First-principles data

1. AuCuSb (space group P213): BEEF-vdW volume per atom 20.6 Å³/atom
2. Ti4InCN2 (space group P-6m2): r²SCAN volume per atom 12.2 Å³/atom